Simulation summary

With HSE06, we obtain for Al7InB2N4As6 in Pm, no. 6 (remark: doubtful: it includes the strain energy of another functional's geometry) an energy of mixing from In4BN2As3 and Al4BN2As3 in the R3m structure of 9.746 meV/atom.